Cs3KAg2As2 in No. 6 (on the lattice of Cs3KAg2P2) was studied in PET-MAD-S 1.6+D3(BJ) (machine-learned potential), where its bulk modulus equals 27 GPa.

MgGeZn4O6 in P3 was studied in SevenNet-l3i5 (machine-learned potential), where its bulk modulus equals 93 GPa.

Y2Sb in No. 129 was studied in DFT-PBEsol, where its bulk modulus equals 67 GPa.

Within PET-MAD-S 1.6 (machine-learned potential), AgCdAlTe3 in No. 8 is found to have a bulk modulus of 43 GPa.

Zr3Fe2Au in No. 123 was studied in PET-OMat-S (machine-learned potential), where its bulk modulus equals 132 GPa.

NbMoAuAl5 in No. 25 was studied in PET-OMAD-S (machine-learned potential), where its bulk modulus equals 137 GPa.

Zr2AlO in No. 194 was studied in DFT-r2SCAN, where its bulk modulus equals 149 GPa.

Ti5PbSi2 in I4/mcm was studied in SevenNet-0 (machine-learned potential), where its bulk modulus equals 97 GPa.

V8Zn in No. 139 was studied in PET-OMat-S (machine-learned potential), where its bulk modulus equals 161 GPa.

Within SevenNet-l3i5 (machine-learned potential), Pb5S3SeTe in No. 160 is found to have a bulk modulus of 47 GPa.

BeAsP in Pna21 was studied in PET-OMAD-S (machine-learned potential), where its bulk modulus equals 74 GPa.

MgPt2 in No. 227 was studied in DFT (LDA), where its bulk modulus equals 196 GPa.

Ga3Sn2 in R-3m was studied in DFT-PBEsol, where its bulk modulus equals 57 GPa.

Within DFT-PBEsol, Y3NiIn5 in No. 189 is found to have a bulk modulus of 77 GPa.

MgNbRh2 in Fm-3m was studied in PET-OMat-S (machine-learned potential), where its bulk modulus equals 175 GPa.

Within DFT-PBEsol, Rb2GeBr4 in No. 139 (on the lattice of Cs2GeBr4) is found to have a bulk modulus of 12 GPa.